Within r2SCAN+U, InCrSbO₆ in P4₂nm is found to have a magnetisation of 0.23 T.
Within r2SCAN+rVV10, BaRhPdBi₂ in P2₁/m is found to have a plasma frequency of 3.88 eV, a rms Fermi velocity of 4.92 ×10⁵ m/s, a resistivity times mean free path of 17.0 ×10⁻¹⁶ Ω m², a lowest plasma frequency of 2.74 eV, a highest plasma frequency of 4.34 eV and a resistivity times mean free path along best axis of 13.5 ×10⁻¹⁶ Ω m².
NiScIO₆ in P3̄1c was studied in r2SCAN shifted to the HSE06 gap, where its onset of direct absorption at 1 per μm equals 4.42 eV, its calculated onset above band gap equals 0.59 eV, its onset of direct absorption at 10 per μm equals 4.79 eV, its direct absorption at 589 nm equals 0.00 per μm and its efficiency of an ideal solar cell 0.5 μm thick by direct absorption equals 0.0 %.
La₆Ga₅Al in Immm was studied in r2SCAN, where its field gradient Vzz (Al) equals -0.15 ×10²¹ V/m², its field gradient's asymmetry (Al) equals 0.42, its quadrupole coupling size (Al) equals 0.531 MHz and its highest NQR line (Al) equals 0.154 MHz.